diamond cubic silicon, Al(i) defect, charge +2, spin 1/2, about Td symmetry, nucleus: Si with 4 Si at 2.35 to 2.36 Å, 4.73 Å from the atom with the most spin, mean of 4 alike; r2SCAN on HSE06 geometries; site spin magnetisation (Voronoi-cell integration): 0.001 electrons
alpha-germanium, N(Ge) defect, at the measured lattice, charge 0, spin 1/2, about C3v symmetry, nucleus: Ge with 4 Ge at 2.45 to 2.47 Å, 6.35 Å from the atom with the most spin, mean of 6 alike; r2SCAN on HSE06 geometries (remark: probably depends on the cell's size; sensitive to the k-mesh); site spin magnetisation (Voronoi-cell integration): 0.010 electrons